formula & space group & case & method & remark & result \\
\hline
amorphous In-Ga-Zn-O (In:Ga:Zn = 4:2:3) & - & In atom (bonded to 6 O; 3.37 Å from the defect) at interstitial H (charge -1; as H on metal; nearest metals Ga at 1.6 Å, Zn at 2.0 Å, In at 2.7 Å, Zn at 3.0 Å and Zn at 3.3 Å) & r2SCAN & such values missed their lab check, which had only other elements; a learned potential made the glass; usually not the lowest form at this charge & ¹¹⁵In NMR quadrupolar coupling parameter C_Q -142 MHz; asymmetry parameter η of the electric field gradient tensor 0.59 \\
diamond cubic Si & - & substitutional Zn dopant neighboring a Si vacancy, charge -2, spin 1, about C3v symmetry, nucleus: Zn with 3 Si at 2.38 Å, part of the defect, 3.58 Å from the atom with the most spin & HSE06 & the isotropic part lacks core polarization & a$_{iso}$(⁶⁷Zn) -6.48 MHz; ⁶⁷Zn dipolar hyperfine coupling T (A∥ = a$_{iso}$ + 2T) -0.52 MHz \\
methylated amorphous SiO$_2$ with 2.8 Si-CH$_3$/nm² and 1.4 OH/nm² (model of SiOCH) & - & pyridine adsorbed, 1.45 nm² supercell & rev-vdW-DF2//r2SCAN+rVV10 & not checked against measurements; one patch of a glass that a learned potential made; the slab may have a lower form & energy of molecular adsorption, with negative values meaning bound -0.81 eV \\
L12 Pb$_3$La & Pm$\bar{3}$m, cubic & after r2SCAN structural relaxation & HSE06 + Boltzmann transport with a constant mean free path & the same calculation in r2SCAN missed its lab check; the mean Hall coefficient's sign depends on the scattering that is assumed & ordinary low-field Hall coefficient R$_H$ at 295 K (negative for electrons) 1.34 ×10⁻¹⁰ m³/C \\
Si-O hydrolysis step in acidic wet etching of SiO$_2$ (modeled by the Si(OH)$_3$-OSi(OH)F$_2$ cluster) with aqueous H$_3$O⁺ & - & 3 added explicit waters, c(etchant) = 1 mol/L, along the associative path & r2SCAN-D4/SMD//B3LYP-D4 & this method missed its lab check; the change with temperature is unreliable; probably too high, as the hydronium must stay beside the bond & per-bond log10 TST rate (rate in s⁻¹) for 1 M etchant at T = 80 °C -0.9; per-bond log10 TST rate (rate in s⁻¹) for 1 M etchant at T = 160 °C -0.2 \\
gas-phase reaction SiMe3(NHSiMe3) + H2O → SiMe2(NHSiMe3)(OH) + CH4 & - & - & CCSD(T)//PBE0-D3(BJ) & - & enthalpy change of the reaction at 298 K -112.6 kJ mol⁻¹ \\
gaseous PhCF3 & - & name: trifluoromethylbenzene & ωB97X-D3(BJ) & - & ZPE 2.907 eV \\
GeAsSe & Pnna, orthorhombic & interstitial F atom & HSE06 & - & nearest-neighbour F–As distance, charge state +1 1.75 Å; nearest-neighbour F–Ge distance, charge state -1 1.90 Å \\
CF$_4$ adsorbed on a clean amorphous InGaZnO$_4$ surface & - & non-dissociative adsorption, θ = 0.86 nm⁻² & ωB97M-V//r2SCAN+rVV10 & not checked against measurements; one small patch, and a learned potential made the glass & adsorption energy, defined as E(adsorbate/surface) − E(surface) − E(free adsorbate) -0.45 eV \\
reaction 4/3 AlH3(N(CH3)3)(g) + MoCl4(g) → Mo(s) + 4/3 AlCl3(g) + 4/3 N(CH3)3(g) + 2 H2(g) & - & - & rev-vdW-DF2 & this method missed its lab check, putting depositions too far uphill & E$_{elec}$(products) − E$_{elec}$(reactants) -3.51 eV; reaction Gibbs energy at 200 °C with all gaseous species at partial pressures of 1 bar -4.86 eV; reaction Gibbs energy at 300 °C with all gaseous species at partial pressures of 1 bar -5.12 eV; reaction Gibbs energy at 400 °C with all gaseous species at partial pressures of 1 bar -5.38 eV \\
Si3N4 & P63/m & β-Si3N4-type structure, in compression along [0001], other stresses relaxed & PBEsol & past the first instability in r2SCAN & compressive true stress σ$_{true}$ at 12% compressive strain 80.5 GPa; compressive true stress σ$_{true}$ at 14% compressive strain 99.5 GPa; compressive true stress σ$_{true}$ at 16% compressive strain 121.0 GPa; compressive true stress σ$_{true}$ at 18% compressive strain 144.9 GPa; compressive true stress σ$_{true}$ at 20% compressive strain 172.7 GPa; compressive true stress σ$_{true}$ at 22% compressive strain 198.5 GPa \\
one Pd adatom on free-standing monolayer 1H-MoS$_2$ with a 21.8° pentagon/heptagon tilt grain boundary (Mo-Mo bonded) & - & saddle-point geometry for through-sheet diffusion & r2SCAN+rVV10 & - & vertical distance from the sheet midplane 0.00 Å; QTAIM charge of Pd -0.10 e; Hirshfeld spin moment of Pd 0.00 Bohr magnetons; net magnetic moment (spin) 0 Bohr magnetons; shortest Pd-Mo distance 2.44 Å; shortest Pd-S distance 2.47 Å \\
non-crystalline In$_2$O$_3$ & - & O atom (bonded to 3 In; 3.15 Å from the defect) at an O vacancy holding two H (charge 0; as two H on metals; the missing O was bonded to 4 In; nearest metals In at 1.8 Å, In at 2.4 Å, In at 2.5 Å, In at 3.1 Å and In at 3.7 Å) & HSE06 on r2SCAN geometries & such values missed their lab check; a learned potential made the glass & NQCC C_Q for ¹⁷O 4.55 MHz \\
NH2 adsorbed on Ge(100)-(2×1), with one OH and one H on each dimer, and every OH on the same side of the row & - & coverage 0.78 per nm², intact & r2SCAN+rVV10 & at best metastable, as a reacted form is lower in r2SCAN+rVV10; a bond of the surface opens & Bader charge on the adsorbate (net, positive for electron loss) -0.50 e; ΔE$_{vac}$ on adsorption -0.09 eV; adsorbate spin magnetic moment from Hirshfeld partitioning (absolute value) 0.01 Bohr magnetons \\
Ir(acac)(CO) adsorbed on Si-terminated IrSi(011) (axes b < a < c) & - & acac: acetylacetonate & rev-vdW-DF2 & - & d$_{min}$(Ir–Si), adsorbate Ir to surface Si 2.38 Å; shortest iridium-iridium bond from adsorbate to surface 2.72 Å; d$_{min}$(C–Ir), adsorbate C to surface Ir 2.26 Å; d$_{min}$(C–Si), adsorbate C to surface Si 2.42 Å; d$_{min}$(O–Si), adsorbate O to surface Si 1.68 Å; maximum C–C bond distance in the adsorbate 1.53 Å \\
Ir(C2H4)Cp adsorbed on Ir(111) & - & - & optB88-vdW//rev-vdW-DF2 & the same calculation in rev-vdW-DF2 missed its lab check & ΔE$_f$ (vs. Ir(s), CH$_4$(g), H$_2$(g)) 6.22 eV \\
the reaction CH3CH2C(C)(O)CHCC* → CH3CH2C(C)O* + CHCC* on Ru(10-15) & - & - & r2SCAN+rVV10//rev-vdW-DF2 & not checked against measurements & ΔE of reaction with adsorbates at infinite separation -0.64 eV \\
clean (110) surface of molybdenum in comparison with amorphous SiO$_2$ bearing 4.1 OH per square nanometer & - & initial uptake of bis(cyclopentadienyl)dihydridomolybdenum after the inhibitor aniline (100 Pa; a layer with a one-molecule gap in each cell wherever it stays), under 10 Pa of precursor & transition-state theory on optB88-vdW//r2SCAN+rVV10 (no better than guessing on published processes) & r2SCAN+rVV10 missed its lab check on sticking probabilities; first steps on ideal surfaces, not a film's selectivity; one patch of a glass that a learned potential made; the limits are for a further step that takes 1 s or no time; the slab has a lower form; this approach missed its lab check on selectivity; uptake on Mo(110) may be too high; uptake on SiO2 may be too high & lower limit of log10 of the uptake-rate ratio Mo(110)/SiO$_2$ at 150 °C 0.0; lower limit of log10 of the uptake-rate ratio Mo(110)/SiO$_2$ at 250 °C 1.1; orders of magnitude by which uptake on Mo(110) is faster than on SiO$_2$ at 150 °C, upper limit 2.9; orders of magnitude by which uptake on Mo(110) is faster than on SiO$_2$ at 250 °C, upper limit 3.2 \\
the gas-phase reaction BH2(iBu) → BH3 + Me2C=CH2 & - & - & transition-state theory on r2SCAN-D4//ωB97M-V & not checked against measurements; the saddle lies below the separated products & log10 k$_{uni}$ (s⁻¹) in the high-pressure limit at 200 °C 3.3; log10 k$_{uni}$ (s⁻¹) in the high-pressure limit at 300 °C 5.7; log10 k$_{uni}$ (s⁻¹) in the high-pressure limit at 400 °C 7.4 \\
slab model of the orthorhombic Pbcn HfO$_2$ (111) surface (free-standing, 5 cation layers) & - & indices defined for lattice constants 4.9, 5.7, 5.2 Å, nothing adsorbed & r2SCAN+rVV10 & not checked against measurements & layer-averaged cation Bader charge (cation layer 1 from the surface, mean of top and bottom) 2.61 e; layer-averaged cation Bader charge (cation layer 2 from the surface, mean of top and bottom) 2.67 e; layer-averaged cation Bader charge (cation layer 3 from the surface, mean of top and bottom) 2.67 e \\
nitrided SiO2 on Si(001) & - & Si atom (bonded to 1 H at 1.50 Å, 1 N at 1.75 Å and 2 Si at 2.33 to 2.35 Å; bonded to the added H; 1.3 Å into the Si from the interface) at a regular Si-Si bond with added H (charge -1; 1.2 Å into the Si from the interface) in a stack & HSE06 & one small model of the interface; atoms move off their sites & IAO-derived net atomic charge q(Si) in the ground state 0.53 e \\
Sc3TlC & Pm-3m & r2SCAN structure & PBEsol + Boltzmann transport with a constant relaxation time & the same calculation in r2SCAN missed its lab check on Hall coefficients for a constant mean free path; its Fermi surface is small, so slight doping could change this greatly & ordinary low-field Hall coefficient R$_H$ at 295 K (negative for electrons) -187 ×10⁻¹⁰ m³/C \\
F/Mo$_3$Si(110) adlayer system with atomic F on the Si termination & - & surface cell area 1.35 nm² & RPBE//rev-vdW-DF2 & not checked against measurements; the surface itself rearranges; at best metastable in rev-vdW-DF2; may be far too high, as forms that rebuild the surface were set aside & E$_f$ per adsorbate at 20.0 nm⁻² (average, referenced to F$_2$(g)) -3.08 eV \\
gas-phase dissociative electron attachment e⁻ + Me2CO → CH3C(O)CH2⁻ + H & - & parent molecule: acetone & B2GP-PLYP-D3(BJ)//ωB97X-D3(BJ) & not checked against measurements & minimum energy thermochemically required for the reaction at 0 K 2.34 eV \\
amorphous In-Ga-Zn-O (In:Ga:Zn = 2:1:1) & - & O atom (bonded to 3 In and 1 Ga at 1.85 to 2.61 Å), quenched, defect-free, sample ID 2 & HSE06 on r2SCAN geometries & such values missed their lab check; a learned potential made the glass & NQCC C_Q for ¹⁷O 4.65 MHz \\
gaseous Si(CH2SiMe3)(OMe)3 & - & name: trimethoxy(trimethylsilylmethyl)silane & r2SCAN-D4//ωB97X-D3(BJ) & not checked against measurements & VIE 8.87 eV; AIE (cation is a loosely bound fragment complex) 8.12 eV \\
a free-standing (-101) film of 8 cation layers cut from monoclinic (P21/c) ZrO2 & - & 2×1 cell, bare & r2SCAN+rVV10 & not checked against measurements; the k-mesh can miss a band edge & E$_{vac}$ − E$_{VBM}$ averaged over both surfaces 6.72 eV; mean of the top- and bottom-surface EAs 2.38 eV; calculated electronic band gap (counting any surface states) 4.35 eV \\
amorphous In-Ga-Zn-O (In:Ga:Zn = 1:1:4) & - & O atom (bonded to 1 In and 2 Zn; 3.82 Å from the defect) at interstitial H (charge -1; as H on metal; nearest metals Zn at 1.7 Å, In at 2.0 Å, Zn at 2.4 Å, Zn at 3.1 Å and Ga at 3.3 Å) & r2SCAN & not checked against measurements; a learned potential made the glass; usually not the lowest form at this charge; without the cell's charged background, about 0.2 eV higher per unit of positive charge; with the core hole its sign may differ & initial-state ΔBE(O 1s) vs. the O mean in the defect-free film -0.49 eV; defect-induced initial-state shift in the O 1s binding energy of the same atom 0.06 eV \\
near-interface Ga dangling bond with three N back-bonds at SiO$_2$ on both polar faces of GaN & - & 0.7 Å into the GaN from interface 1, the Ga face, (0001), of GaN against SiO2, total charge 0, reaction: Ga-H + H′2 → Ga-H′ + HH′ & r2SCAN & one path at one site in one model; an end point may not be fully relaxed; more than one step, with one saddle converged; the path dips below its end; only H's modes are counted, with one too many at the saddle; not checked against measurements & zero-point vibrational energy (ZPVE) correction to the forward barrier height, with H -0.031 eV; change in forward barrier height due to zero-point energy, deuterated -0.022 eV; change in reverse barrier height due to zero-point energy, H case 0.034 eV; change in reverse barrier height due to zero-point energy, D case 0.024 eV; ZPE correction to the reaction energy (H) -0.064 eV; ZPE correction to the reaction energy (D) -0.046 eV \\
Fe + Ga system (two neutral atoms in free space) & - & lowest electronic state found, positive when Ga carries the partial positive charge & scalar-relativistic r2SCAN & - & net electric dipole at a pair distance of 0.6 Å -1.47 D; net electric dipole at a pair distance of 0.7 Å -1.87 D; net electric dipole at a pair distance of 0.8 Å -1.53 D; net electric dipole at a pair distance of 0.9 Å -0.70 D; net electric dipole at a pair distance of 1 Å -0.35 D; net electric dipole at a pair distance of 1.1 Å -0.91 D \\
C & Fd$\bar{3}$m, cubic & recoil event initiated on the carbon sublattice, E$_{PKA}$ = 35.7 eV, one run, T = 0 K, 184 atoms, CN = 4 (C), initial velocity along [-1 0.19 0], 47° off the PKA→bonded neighbor vector, impact parameter b = 0.7 Å to C 3.5 Å ahead & HSE06 on r2SCAN geometries & not checked against measurements; run without spin, though a magnetic state lies lower & stored energy of the relaxed damage 19.54 eV \\
Rh(C2H4)2Cp adsorbed on Rh(111) & - & - & rev-vdW-DF2 & this method missed its lab check on binding energies & harmonic Gibbs free energy of adsorption at 10 Pa and 200 °C -0.10 eV; harmonic Gibbs free energy of adsorption at 10 Pa and 300 °C 0.17 eV; harmonic Gibbs free energy of adsorption at 10 Pa and 400 °C 0.44 eV \\